Simulation summary

When monoclinic C₈N₄S₃ [P2₁/c, #14] is calculated with HSE06 hybrid DFT, the theoretical E_g^dir is 2.34 eV and the theoretical band gap including spin-orbit coupling is 2.34 eV.
When monoclinic PaMo₅O₁₆ [P2, #3] is calculated with r2SCAN+U, the theoretical E_g^dir is 1.59 eV and the theoretical band gap including spin-orbit coupling is 1.52 eV.
When BaRhF6 [R-3m] is calculated with HSE06 hybrid DFT, the theoretical E_g^dir is 2.25 eV.
We ran HSE06 hybrid DFT on BiClF2 [Cmcm] and found that its theoretical E_g^dir is 4.63 eV, its theoretical band gap including spin-orbit coupling is 3.78 eV and its theoretical smallest direct gap including spin–orbit coupling (SOC) is 3.85 eV.
We ran HSE06 hybrid DFT on tetragonal Tl₂TcBr₅Cl [I4mm, #107] and found that its theoretical E_g^dir is 2.45 eV.
We ran HSE06 hybrid DFT on EuMoO4 [I41/a] and found that its theoretical E_g^dir is 0.89 eV.
We ran r2SCAN+rVV10 on monoclinic Au(AsF₆)F [P2₁/c, #14] and found that its theoretical E_g^dir is 1.29 eV and its theoretical band gap including spin-orbit coupling is 1.08 eV.
When monoclinic Na₂Cd₂PoO₆ [C2/m, #12] is calculated with HSE06 hybrid DFT, the theoretical E_g^dir is 2.28 eV, the theoretical band gap including spin-orbit coupling is 2.23 eV and the theoretical smallest direct gap including spin–orbit coupling (SOC) is 2.31 eV.